amorphous gallium zinc oxide with an atomic Ga:Zn ratio of 1:2, Zn atom (bonded to 4 O; 3.74 Å from the defect) at an O vacancy with one H 3.9 Å away (charge -1; as H on metal; the missing O was bonded to 1 Ga and 3 Zn; the metals nearest to the vacant site are Zn at 1.5 Å, Zn at 1.6 Å, Zn at 1.8 Å, Zn at 2.0 Å and Zn at 3.3 Å)
functional: LAK on r²SCAN geometries
remark: such values missed their lab check; a learned potential made the glass; metals trap two of the electrons, and in HSE06 such forms are almost never as stable as charge +1
quadrupole coupling C_Q of ⁶⁷Zn: -21.1 MHz

N_O point defect close to the interface of amorphous HfO₂ on amorphous InGaZn₄O₇, 1.7 Å into the amorphous HfO2 from interface 2, at a site bonded to 3 Hf
functional: HSE06
remark: one site in one model; its depth differs with its charge
net spin moment (charge state +2): 1 μB
length of the N atom's shortest bond, to O (charge state +2): 1.350 Å
intrinsic atomic orbital (IAO) charge of the N atom (charge state +2): -0.32 e
largest Hirshfeld spin of one atom, on N (charge state +2): 0.60 μB

(101)-oriented α-cristobalite SiO₂ with a single-silanol surface concentration of 4.9 × 10¹⁴ cm⁻², C atom (in C2H5Cl3W; bonded to 2 H, C and W) of the adsorbed product of the step O-WCl4* + BEt3 → O-WEtCl3* + BEt2Cl (earlier: WCl5 binds at O-H and loses Cl as HCl), coverage 0.61 per nm²
functional: HSE06 ΔSCF on r²SCAN+rVV10 geometries
remark: not checked against measurements; the product may have lower forms
core-level C 1s binding-energy shift (relative to C bonded to 3 H and C in gaseous BEt3): -0.43 eV

decomposition of CH₃CHC* into CH₂CHC* and H* over the Mo/Si-terminated (110) facet of MoSi₂ in its tetragonal phase
functional: optB88-vdW//rev-vdW-DF2
remark: not checked against measurements
reaction energy (each species adsorbed separately): 0.18 eV

the gas-phase dissociative electron attachment e⁻ + GaPhCl2 → GaCl2⁻ + Ph
functional: CCSD(T)//ωB97X-D3(BJ)
remark: not checked against measurements
thermochemical threshold energy at 0 K: 0.69 eV

4H-silicon carbide, Mg_Si–Cᵢ complex, 4H polytype, charge +1, Cs symmetry, local vibrational mode: the 3rd highest of 8, mostly of atoms other than the defect's C and Mg
functional: RPBE at r²SCAN's lattice
remark: may lie within the host's longitudinal optical band
harmonic wavenumber: 971 cm-1

gaseous Mn(SiH3)(CO)4, name: tetracarbonyl(silyl)manganese
functional: ωB97M-V//ωB97X-D3(BJ)
Mn 3d share of the orbital emptied by vertical ionization: 80 %
O 2p share of the orbital emptied by vertical ionization: 9 %
C 2p share of the orbital emptied by vertical ionization: 6 %
root-mean-square radius of the orbital emptied by vertical ionization: 1.4 Å

wurtzite GaN with Ca on 16.7% of the cation sites and Zr on 16.7% of the cation sites, (0001) film at +2% biaxial strain, one quasi-random Ga32Ca8Zr8N48 cell
functional: PBEsol
remark: not checked against measurements
lattice constant a: 3.423 Å
lattice constant c: 5.178 Å

the transition state of the gas-phase protolysis Co(CH2CHCH2)(CO)3 + CH3CH(CH3)OH → Co(CH3CH(CH3)O)(CO)3 + CH3CHCH2, triplet path
functional: ωB97X-D3(BJ)
Co-C distance (breaking bond): 2.48 Å
Co-C Mayer bond order (breaking bond): 0.50
H-O distance (breaking bond): 1.18 Å
H-O Mayer bond order (breaking bond): 0.47
Co-O distance (forming bond): 1.97 Å
Co-O Mayer bond order (forming bond): 0.43

aqueous cleavage of the Si-O bond of Si(OH)3-OAs(OH)2 (a cluster model of arsenic-doped oxide) by F⁻ with NH4⁺, 3 further explicit waters, etchant at 1 mol/L, its parts already together, associative path
functional: LC-ωPBE-D3(BJ)/SMD//B3LYP-D4
remark: this method missed its lab check
Gibbs energy barrier at 25 °C (largest rise from the reactants or any minimum reached first): 51.8 kJ/mol
log10 of the Eyring rate per bond in s⁻¹ (25 °C, 1 mol/L of preassociated etchant): 3.7

0.25 ML O(hcp)/Ru(0001)-(2×2), C atom (bonded to 2 H, C and Zn; C-C 1.52 Å, C-Zn 1.95 Å) of intact adsorbed ZnEt2, coverage 0.57 per nm²
functional: PBEsol ΔSCF on r²SCAN+rVV10 geometries
remark: its lab check passed, but had no case like this; at best metastable, as a reacted form is lower
core-level C 1s binding energy (from the Fermi level, calibrated to one measured line): 283.30 eV

monoclinic HfO2 (P21/c), Lu on Hf's site next to S on O's site, charge 0, spin 1/2, on the O site with 3 Hf at a mean 2.08 Å, about C1 symmetry, nucleus: O with 3 Hf at 2.12 to 2.24 Å and 1 Lu at 2.29 Å, 2.89 Å from the atom with the most spin
functional: HSE06
remark: this charge is never the stable one
principal ¹⁷O hyperfine value (smallest in size): -8.63 MHz
principal ¹⁷O hyperfine value (middle in size): -8.68 MHz
principal ¹⁷O hyperfine value (largest in size): -27.5 MHz
core-polarization part of the isotropic ¹⁷O hyperfine coupling: 5.07 MHz

β-Ga2O3 (C2/m), interstitial C, charge +4, no free-carrier scattering, averaged over directions
functional: r²SCAN + T-matrix and Boltzmann transport
remark: this method missed its lab check on dopants that give free carriers; the defect's scattering is probably a little low
threshold defect concentration (lowering the lattice thermal conductivity at 300 K by 10%): 7e+18 cm⁻³
threshold defect concentration (lowering the lattice thermal conductivity at 300 K by 50%): 1e+20 cm⁻³

α-Al2O3 (R-3c), Ca on Al's site next to interstitial Cu, charge -1, spin 1/2, about C3 symmetry, nucleus: O with 3 Al at 1.79 to 1.88 Å and 1 Cu at 2.10 Å, 2.46 Å from the atom with the most spin, mean of 3 alike
functional: HSE06
remark: this charge is never the stable one; the sign means little, as η is near 1
quadrupole coupling eQVzz/h of ¹⁷O: 2.18 MHz
field-gradient asymmetry η: 0.99

amorphous In-Ga-Zn-O (In:Ga:Zn = 1:1:2), O atom (bonded to 2 Ga and 1 Zn; 3.18 Å from the defect) at an O vacancy (charge +2; the missing O was bonded to 4 Zn; nearest metals Zn at 2.2 Å, Zn at 2.5 Å, Zn at 2.6 Å, Ga at 3.3 Å and Ga at 3.6 Å)
functional: HSE06 on r²SCAN geometries
remark: such values missed their lab check; a learned potential made the glass
quadrupole coupling C_Q of ¹⁷O: 5.54 MHz

amorphous In-Ga-Zn-O (In:Ga:Zn = 1:1:4), Zn atom (neighbours O at 1.92, 1.93, 2.00 and 2.08 Å; nearest metal Zn at 2.96 Å; 2.37 Å from the defect) at interstitial H (charge +1; as a hydroxyl; nearest metals Zn at 2.4 Å, Ga at 2.4 Å, Zn at 2.6 Å, In at 2.7 Å and Ga at 2.8 Å)
functional: r²SCAN ΔSCF
remark: not checked against measurements; a learned potential made the glass; includes a lasting rearrangement of the glass; without the cell's charged background, about 0.2 eV higher per unit of positive charge
core-level Zn 2p binding-energy shift (relative to its element's mean in the defect-free film): 0.59 eV